Simulation summary

Compound  Space group  Theory  Calculated band-gap energy [eV]  experiment
orthorhombic ZnGeN2  Pna21  r2SCAN0  4.4  band gap = 3.3 eV (approximate value)